DFT-LDA gives RhCu (P6̄m2, hexagonal) (remark: doubtful: it includes the strain energy of another functional's geometry) a formation energy per atom of 0.2 eV/atom.
PBE0@PBE gives the SnGeO₄(0 1 0) surface (Cmmm, orthorhombic) (film 13.1 angstroms in thickness) an IP of 9.2 eV.